Simulation summary

NdRhSi3 (I4mm) / r2SCAN / mean Bader charge (Nd): 1.59 e / mean Bader charge (Rh): -1.56 e / mean Bader charge (Si): -0.01 e
Fe6CoPd (R-3m) / r2SCAN / mean Bader charge (Fe): 0.19 e / mean Bader charge (Co): -0.26 e / mean Bader charge (Pd): -0.87 e
LaAu3Al2 (Cmcm) / r2SCAN / mean Bader charge (La): 1.69 e / mean Bader charge (Au): -1.80 e / mean Bader charge (Al): 1.85 e
Ba2LaNbO6 (R-3) / r2SCAN / mean Bader charge (Ba): 1.58 e / mean Bader charge (La): 2.10 e / mean Bader charge (Nb): 2.87 e / mean Bader charge (O): -1.35 e